Formula; Space group; Case; Method; Remark; Result
Zr3Ti2NbN6; #156; Sb_{Nb} center, 1 out of 4; r2SCAN; -; near-Fermi-level density of states (DOS, window half-width ≈ 0.4 eV) 0.371 states/eV per atom
L12 Ni3Ge; #221; Pt_{Ge} center, 1 out of 8; r2SCAN; -; near-Fermi-level density of states (DOS, window half-width ≈ 0.4 eV) 0.932 states/eV per atom
MgRhCu2; #123; V_{Cu}^{×} center, calculated in a cell of 32 atoms; r2SCAN+SOC; -; near-Fermi-level density of states (DOS, window half-width ≈ 0.4 eV) 0.524 states/eV per atom
MgHf3N; #166; -; AM05; -; near-Fermi-level density of states (DOS, window half-width ≈ 0.4 eV) 0.514 states/eV per atom
MoIr3; #194; Ti_{Mo} center, 1 out of 6; PBEsol; -; near-Fermi-level density of states (DOS, window half-width ≈ 0.4 eV) 0.542 states/eV per atom
Ag12InSn3; P4/mmm; -; r2SCAN+SOC; -; near-Fermi-level density of states (DOS, window half-width ≈ 0.4 eV) 0.313 states/eV per atom
dipalladium silicide (Pd2Si); #157; Cu_{Pd} center (4-fold site), 1 out of 18; v2-sregTM; -; near-Fermi-level density of states (DOS, window half-width ≈ 0.4 eV) 0.186 states/eV per atom
YAuBi2; #12; V_{Bi}^{×} center (12-fold site), calculated in a cell of 32 atoms; HSEsol; -; near-Fermi-level density of states (DOS, window half-width ≈ 0.4 eV) 0.319 states/eV per atom
Sc3Hf2ZrN6; #12; Sc_{Hf}^{×} center, calculated in a cell of 36 atoms; r2SCAN; -; near-Fermi-level density of states (DOS, window half-width ≈ 0.4 eV) 0.212 states/eV per atom
1T-titanium(IV) selenide; #164; -; LAK; -; near-Fermi-level density of states (DOS, window half-width ≈ 0.4 eV) 0.254 states/eV per atom
NbW4CrN6; #187; -; r2SCAN; not the ground state; "near-Fermi-level density of states (DOS, window half-width ≈ 0.4 eV) 0.448 states/eV per atom; spin polarization P close to the Fermi level 4.00 %; maximum atom-resolved spin moment 3.023 μB"
NbRu3Si2; P4/mmm; Mn substituting for Ru (13-fold site), 1 in 12; SOGGA; -; near-Fermi-level density of states (DOS, window half-width ≈ 0.4 eV) 0.572 states/eV per atom
CaMo2O4; #63; O_{i}^{×} center, calculated in a cell of 42 atoms; r2SCAN; -; near-Fermi-level density of states (DOS, window half-width ≈ 0.4 eV) 0.270 states/eV per atom
Zr5Si3; #69; Ge_{Si} center (9-fold site), 1 out of 12; LDA; -; near-Fermi-level density of states (DOS, window half-width ≈ 0.4 eV) 0.960 states/eV per atom
Nb5V3Pd; #44; -; r2SCAN; -; "near-Fermi-level density of states (DOS, window half-width ≈ 0.4 eV) 0.997 states/eV per atom; ΔE_mix vs. I4/mmm Nb8Pd and I4/mmm V8Pd 40.48 meV per atom"
Ca2TaPt3Si4; #115; V_{Si}^{×} center (site 2 of 3), calculated in a cell of 40 atoms; r2SCAN+rVV10+SOC; -; near-Fermi-level density of states (DOS, window half-width ≈ 0.4 eV) 0.427 states/eV per atom
D022 VPd3; #139; Ta_{V} center, 1 out of 8; HSEsol; doubtful: the cell isn't fully relaxed; "near-Fermi-level density of states (DOS, window half-width ≈ 0.4 eV) 0.448 states/eV per atom; spin polarization P close to the Fermi level 1.44 %; net μ_spin per cell 15.27 μB; maximum atom-resolved spin moment 2.170 μB"
TiNbCSn; P-3m1; neutral C vacancy (next to 6 Nb), 32-atom cell; PBEsol; -; near-Fermi-level density of states (DOS, window half-width ≈ 0.4 eV) 0.507 states/eV per atom
Pt2Ge; #157; Rh_{Ge} center (site 1 of 2), 1 out of 9; LDA; -; near-Fermi-level density of states (DOS, window half-width ≈ 0.4 eV) 0.535 states/eV per atom
CrB-type scandium monosilicide; -; Pb_{Sc} center, 1 out of 14; r2SCAN+SOC; -; near-Fermi-level density of states (DOS, window half-width ≈ 0.4 eV) 0.493 states/eV per atom
RhIn5; #51; Pb_{In} center (site 2 of 4), 1 out of 20; r2SCAN; -; near-Fermi-level density of states (DOS, window half-width ≈ 0.4 eV) 0.337 states/eV per atom
ordered PtS0.2SeTe0.8; #156; P_{Se} center (site 2 of 5), 1 out of 15; r2SCAN+rVV10; -; near-Fermi-level density of states (DOS, window half-width ≈ 0.4 eV) 0.273 states/eV per atom
SrCa11; #123; Ba_{Ca} center (site 3 of 5), 1 out of 22; mBEEF; -; near-Fermi-level density of states (DOS, window half-width ≈ 0.4 eV) 1.007 states/eV per atom
Nb3In; #123; Sn_{In} center, 1 out of 8; HSE06; -; near-Fermi-level density of states (DOS, window half-width ≈ 0.4 eV) 0.477 states/eV per atom